DFT (PBEsol) predicts that Ta3Mn8Zn [No. 156] has a net magnetization of 0.05 μB/atom.
revTPSS gives Ti2PdAgGa4 [No. 38] (remark: doubtful: it includes the strain energy of another functional's geometry) a formation energy of -0.36 eV/atom.